At the r²SCAN level, an ordered substitutional alloy with Fe occupying 1/8 of the Al sites in AlN (aluminum nitride) (P63mc, #186) (hexagonal wurtzite, P3m1-symmetric Al7FeN8 cell with no net charge, stretched along [0001], free of lateral and shear stress) shows a magnetic moment (per 16-atom cell, at 12.5% tensile strain) of 5 μB, a magnetic moment (per 16-atom cell, at 15% tensile strain) of 5 μB and a magnetic moment (per 16-atom cell, at 17.5% tensile strain) of 5 μB.